DFT results

amorphous InGaZnO₄, In atom (neighbours O at 2.10, 2.11, 2.14 and 2.14 Å; nearest metal In at 2.93 Å; 1.91 Å from the defect) at an O vacancy (charge +1; the missing O was bonded to 2 In and 1 Zn; nearest metals In at 1.9 Å, In at 1.9 Å, Zn at 2.9 Å, Zn at 3.4 Å and Ga at 3.6 Å) by LAK on r²SCAN geometries (remark: a learned potential made the glass; this form is never the stable one in HSE06) => s-projected atomic spin population (PAW sphere) 0.038 electrons, l = 1 projected spin population in the atom's PAW augmentation sphere 0.083 electrons, d-projected spin population within the atomic PAW sphere 0.013 electrons
amorphous gallium zinc oxide with an atomic Ga:Zn ratio of 2:1, O atom (neighbours Ga at 1.81 Å (which has 4 O), Ga at 1.86 Å (3 O), Zn at 1.98 Å (5 O); 2.92 Å from the defect) at an O vacancy (charge +1; the missing O was bonded to 2 Ga and 2 Zn; nearest metals Ga at 1.8 Å, Zn at 2.1 Å, Ga at 2.4 Å, Zn at 2.5 Å and Ga at 3.4 Å) by r²SCAN (remark: a learned potential made the glass; this form is never the stable one in HSE06) => s-projected atomic spin population (PAW sphere) 0.006 electrons, l = 1 projected spin population in the atom's PAW augmentation sphere 0.050 electrons
amorphous mixed oxide of indium, gallium and zinc in the atomic proportions 1:1:4, In atom (neighbours O at 2.07, 2.13, 2.17, 2.26, 2.34 and 2.35 Å; nearest metal Ga at 2.96 Å; 4.66 Å from the defect) at an O vacancy (charge +1; the missing O was bonded to 4 Zn; nearest metals Zn at 1.8 Å, Zn at 1.9 Å, Zn at 2.0 Å, Zn at 3.0 Å and Zn at 3.3 Å) by HSE06 on r²SCAN geometries (remark: a learned potential made the glass; it may ionize in a larger cell; this form is never the stable one in HSE06) => s-projected atomic spin population (PAW sphere) 0.005 electrons, l = 1 projected spin population in the atom's PAW augmentation sphere 0.001 electrons, d-projected spin population within the atomic PAW sphere 0.000 electrons
amorphous mixed oxide of indium, gallium and zinc in the atomic proportions 1:2:1, Ga atom (neighbours O at 1.83, 1.84, 1.89 and 1.92 Å; nearest metal Ga at 2.73 Å; 2.02 Å from the defect) at an O vacancy (charge +1; the missing O was bonded to 1 In and 2 Ga; nearest metals In at 1.7 Å, Ga at 2.0 Å, Ga at 2.0 Å, Ga at 3.6 Å and Ga at 3.8 Å) by r²SCAN (remark: a learned potential made the glass; this form is never the stable one in HSE06) => s-projected atomic spin population (PAW sphere) 0.003 electrons, l = 1 projected spin population in the atom's PAW augmentation sphere 0.006 electrons, d-projected spin population within the atomic PAW sphere 0.007 electrons